First-principles data

With harmonic transition-state theory on r2SCAN+rVV10//rev-vdW-DF2, we obtain for the reaction SiCl₄* → SiCl₃* + Cl* on Ru/Si-terminated CsCl-type RuSi(110) precovered with 12.3 F per nm² (0.97 nm² cell) (remark: the same calculation in rev-vdW-DF2 missed its lab check on clean surfaces' barriers; the surface itself rearranges; the layer rearranges into a lower form than its reference; an adsorbed state may be short-lived; the layer has a lower arrangement that the search missed; counts from the reactant's rearranged layer; the top may be too high, as its layer is in a higher form than the reactant's; may include a further rebuilding of the surface; only an estimate, as no saddle converged; DFT didn't follow the whole path) a log10 of the forward rate coefficient in s⁻¹ at 200 °C of -21.4, a log10 of the forward rate coefficient in s⁻¹ at 300 °C of -15.8 and a log10 of the forward rate coefficient in s⁻¹ at 400 °C of -11.9.
With r2SCAN+rVV10, we obtain for the reaction F* + H* → HF(g) (recombinative desorption) at facing atoms of two dimer rows (Ge-F and Ge-H) on otherwise clean silicon (001)-(2×1) surface (2.36 nm² cell) (remark: not checked against measurements; a state with two lone dangling bonds may have a lower, spin-polarized form) a ΔE_rxn (separated products) of 1.49 eV, an energy change of reaction up to the adsorbed products of 1.15 eV and an energy needed to release the adsorbed product into the gas phase of 0.34 eV.
Calculations on an O atom (neighbours Ga at 1.82 Å (which has 4 O), Ga at 1.96 Å (5 O), In at 2.04 Å (5 O)) in non-crystalline In-Ga oxide of metal composition In:Ga = 1:5 (defect-free, quenched sample 3, 1 eV broadening, energy scale calibrated to ZnO's measured peak) with r2SCAN with half a core hole (remark: such values missed their lab check; a learned potential made the glass) yield an O K-edge absorption onset at a cross section of 0.25 Mb of 532.11 eV, an E_centroid (O K-edge XAS, 528–548 eV) of 539.34 eV, a position of the 1st of 3 absorption peaks at the O K edge of 534.9 eV, a position of the 2nd of 3 oxygen K-edge absorption peaks of 536.8 eV and an oxygen K-edge NEXAFS peak position (3rd peak out of 3) of 539.8 eV.
Calculations on Ag(Hf) in Hf1 O2 (space group P4₂/nmc) with HSE06 yield a distance between Ag and its nearest neighbor O in the -4 charge state of 2.38 Å and an off-center displacement of Ag (charge state -4) of 0.01 Å.
With r2SCAN+rVV10 on rev-vdW-DF2 geometries, we obtain for an ordered monolayer of the carboxylic acid C12H25NO2 (R-COOH → RCOO* + H*, R = 11-aminoundecyl, H* on a surface anion) on clean AlN(10-10) surface (remark: not checked against measurements; a small difference, which magnifies errors) a reaction energy per additional molecule as coverage goes from 2.59 to 3.24 nm⁻² (negative if favourable) of -5.9 eV and a reaction energy per additional molecule as coverage goes from 3.24 to 4.32 nm⁻² (negative if favourable) of -3.3 eV.
Calculations on a 6-atom Fe cluster on bare GaAs(110) (lowest form found, unreacted with the surface) with rev-vdW-DF2 (remark: the same calculation in r2SCAN+rVV10 missed its lab check; a larger cell may hold a lower, longer shape; rests on an intact structure that is metastable against reacting with the surface) yield an energy per atom to break the cluster up completely into isolated adatoms on the surface of 0.66 eV, a single-atom removal energy, referenced to an isolated adatom on the surface of 1.03 eV, an energy per metal atom referenced to the bulk phase of the metal of 1.47 eV, an average binding energy per atom of the supported cluster, free-atom reference (positive = bound) of 3.56 eV and a dissociation energy into adsorbed 3-atom and 3-atom clusters of 1.18 eV.
With ωB97M-V/SMD//B3LYP-D4, we obtain for the aqueous cleavage of the Sn-O bond of Sn(OH)3-OSn(OH)3 (a cluster model of SnO2) by water (6 further explicit waters, in pure water, hydrolysis) (remark: this method missed its lab check; includes the metal's uptake of water; the metal may hold too few waters; forms with a further bridge, which can be much lower, were left out) an electronic energy of the Sn–O bond-breaking TS with respect to the isolated reactants of -147.6 kJ/mol and a ΔEel(separated reactants → product complex) of -160.9 kJ/mol.
Calculations on an O vacancy near the interface of amorphous Al2O3 on monolayer WSe2 (4.9 Å into the amorphous Al2O3 from interface 2, at a site bonded to 3 Al) with HISS (remark: one site in one model; not converged with the cell's size; a lower structure may be missing; the same calculation in HSE06 missed its lab check) yield an effective U for charge state +1 of -1.41 eV.
Calculations on Sbᵢ in N1 Ta2 (space group P-31m) with PBEsol on r2SCAN geometries (remark: not checked against measurements) yield a heat of solution of Sb from bulk antimony of 8.91 eV.
Calculations on the reaction Al* + F* + CH3OH(g) → Al(OCH3)* + HF(g) at a top Al atom (originally bonded to 3 F and 3 O) on fluorinated α-Al₂O₃ (0001) surface with an F coverage of 10.2 nm⁻² (in a rebuilt form of the surface, 1.37 nm² cell) with ωB97M-V//r2SCAN+rVV10 (remark: not checked against measurements; the surface has many rebuilt forms, and lower ones may exist) yield a ligand uptake energy (negative = exothermic) of -0.58 eV.
With r2SCAN-D4//ωB97X-D3(BJ), we obtain for the gas-phase proton-transfer ligand exchange between CuI and (CH₃)₂NNH₂ forming Cu(CH₃N(CH₃)NH) + HI (remark: the same calculation in ωB97M-V missed its lab check on transition metals' reaction enthalpies) an enthalpy change of the reaction at 298 K of 122.2 kJ/mol.
Calculations on TaF₅(ads) → TaF₄(ads) + F(ads) on Al-terminated Al₃Ta(110), CH₃CH(CH₂)CH₃-precovered at 3.6 nm⁻² (1.4 nm² cell) with harmonic transition-state theory on rev-vdW-DF2 (remark: this method missed its lab check on clean surfaces' barriers; the layer rearranges into a higher form than its reference, and a lower one may exist; an adsorbed state may be short-lived; may be too fast, as any rise to the separated fragments isn't counted) yield a log10 of the forward rate coefficient in s⁻¹ at 200 °C of 11.8, a log10 of the forward rate coefficient in s⁻¹ at 300 °C of 12.0 and a log10 of the forward rate coefficient in s⁻¹ at 400 °C of 12.1.
With collision-limit rate theory on ωB97M-V//ωB97X-D3(BJ), we obtain for the reaction of Hf(NH₂)₃I with NH₃ to form Hf(NH₂)₄ and HI in the gas phase (remark: this method missed its lab check on rates; no saddle was found, and the real rate may be far lower) a common logarithm of an upper bound on the high-pressure-limit reaction probability per collision at 100 °C of -13.4, a common logarithm of an upper bound on the high-pressure-limit reaction probability per collision at 200 °C of -10.5, a common logarithm of an upper bound on the high-pressure-limit reaction probability per collision at 300 °C of -8.6 and a common logarithm of an upper bound on the high-pressure-limit reaction probability per collision at 400 °C of -7.2.
With r2SCAN+rVV10, we obtain for the reaction PH2* → PH* + H* (decomposition of an adsorbed fragment; the group's H moves to a surface Ge atom that is two bonds from its site, and its P atom bonds to a surface Ge atom that is two bonds from its site) at the two atoms of one dimer (Ge-PH2 and Ge-H) on otherwise clean Ge(001)-2×1 under +1.5% in-plane strain (2.64 nm² cell) (remark: not checked against measurements) a ΔEr (product at best site found) of -0.02 eV.
With RPBE ΔSCF on r2SCAN+rVV10 geometries, we obtain for a surface Co atom (bonded to 9 Co, and to Al of the adsorbate; level with the adsorbate-free surface's top heavy atom; one of 3 alike) beside the adsorbed product of the step AlMe3 → AlMe2* + Me* on uncovered (0001) face of cobalt (coverage 1.19 per nm²) (remark: its lab check passed, but had no case like this; its calibration, in a metal, may not carry over; the product may have lower forms; about the mean of a spin-split line) a Co 2p3/2 BE (vs. EF, one-point calibration to experiment) of 778.16 eV.
With LAK with a full core hole on r2SCAN geometries, we obtain for an O atom (neighbours In at 2.02 Å (which has 4 O), In at 2.09 Å (5 O), In at 2.16 Å (5 O); 2.61 Å from the defect) at an O vacancy (charge 0; the missing O was bonded to 1 In, 1 Ga and 1 Zn; nearest metals Zn at 1.6 Å, Ga at 1.6 Å, In at 2.2 Å, Ga at 3.2 Å and Ga at 3.7 Å) in amorphous oxide with a metal composition of In:Ga:Zn = 3:2:1 (remark: such values missed their lab check; a learned potential made the glass) an O K-edge NEXAFS onset shift referenced to the same atom without the defect of -0.46 eV and an O K-edge absorption centroid shift relative to the same atom without the defect of -0.02 eV.
With HSE06 ΔSCF on r2SCAN geometries, we obtain for a nearest-neighbor V(Hf)–Ta(Hf) pair in ordered Hf₀.₅Zr₀.₅O₂ (space group Pc) (polar orthorhombic phase, Hf and Zr in alternate (001) planes, charge -3, atom: Ta with 7 O at 1.97 to 2.19 Å, part of the defect) (remark: such values missed their lab check, which had only other elements; the frozen core may make Ta's shifts 10 to 20% too large) a Ta 4f core-level binding energy shift relative to substitutional Ta on the Hf site in charge state +1 of -0.84 eV.
With r2SCAN+rVV10, we obtain for a CuInP2S6-type monolayer of AgAlP2S6 (relaxed from a polar start, dipole pointing up) (remark: not checked against measurements; it has no polar well) a valence band maximum relative to the vacuum above (at M) of -6.080 eV and a conduction band minimum at Γ relative to the top vacuum level of -3.595 eV.
With HSE06 on r2SCAN geometries, we obtain for an In atom (bonded to 6 O; 3.55 Å from the defect) at interstitial H (charge -1; as H on metal; nearest metals Zn at 1.6 Å, In at 2.0 Å, In at 2.7 Å, Ga at 3.1 Å and In at 3.4 Å) in amorphous In-Ga-Zn oxide (In:Ga:Zn = 3:1:1) (remark: such values missed their lab check, which had only other elements; a learned potential made the glass; usually not the lowest form at this charge) a ¹¹⁵In quadrupole coupling C_Q (eQV_zz/h) of -208 MHz.
With PBEsol on r2SCAN+rVV10 geometries, we obtain for a short-circuited W(110)/wurtzite AlN(0001)/W(110) capacitor (8 cation planes thick, bcc W strained to fit the film, abrupt single-domain model, polarized from bottom to top, with one N vacancy in the layer of cation plane 3 from the bottom, one per 42 Å², neutral cell) (remark: not checked against measurements) a formation energy of a vacancy with respect to N₂ at 0 K, without correction of 5.33 eV.
Calculations on Al(Y) in cubic Y₂O₃ (space group Ia-3) (charge +1, spin 1/2, on the Y site with 6 O at a mean 2.28 Å, about C1 symmetry, nucleus: Y with 6 O at 2.21 to 2.35 Å, 2.32 Å from the atom with the most spin) with DD-PBE0 on HSE06 geometries yield a ∫(ρ↑ − ρ↓) dV over the atom's Voronoi cell of -0.007 electrons.
Calculations on the reaction SiH₃N(CH₃)₂* → N(CH₃)₂* + SiH₃* on the Ni/Si termination of NiSi(111) precovered by CO at 8.6 per nm² (1.16 nm² cell) with harmonic transition-state theory on r2SCAN+rVV10//rev-vdW-DF2 (remark: the same calculation in rev-vdW-DF2 missed its lab check on clean surfaces' barriers; the surface itself rearranges; the layer rearranges into a higher form than its reference, and a lower one may exist; only an estimate, as no saddle converged; may be too fast, as any rise to the separated fragments isn't counted) yield a log10 of the forward rate coefficient in s⁻¹ at 200 °C of -16.0, a log10 of the forward rate coefficient in s⁻¹ at 300 °C of -11.5, a log10 of the forward rate coefficient in s⁻¹ at 400 °C of -8.4 and a log10 γ (reaction probability per gas-phase collision with the surface, no blocking by the layer, 300 °C) of -24.3.
With optB88-vdW//rev-vdW-DF2, we obtain for the reaction NiCp2(g) + 20 N2O(g) → Ni(s) + 10 CO2(g) + 5 H2(g) + 20 N2(g) (remark: this method missed its lab check, putting depositions too far uphill) an electronic energy change of the reaction, ΔE of -49.10 eV, a Gibbs reaction energy at 200 °C, all gases at 1 bar each of -60.11 eV, a Gibbs reaction energy at 300 °C, all gases at 1 bar each of -62.05 eV and a Gibbs reaction energy at 400 °C, all gases at 1 bar each of -64.04 eV.
With harmonic transition-state theory on r2SCAN+rVV10//rev-vdW-DF2, we obtain for CH₂C(C)CH₂* → CH₂CC* + CH₂* on Al-terminated NiAl(100) (remark: the same calculation in rev-vdW-DF2 missed its lab check on barriers) a log10 of the forward rate coefficient in s⁻¹ at 200 °C of -6.7, a log10 of the forward rate coefficient in s⁻¹ at 300 °C of -3.1, a log10 of the forward rate coefficient in s⁻¹ at 400 °C of -0.6 and a log10(k_rev/s⁻¹) at 300 °C, per site at unit coverages of -2.8.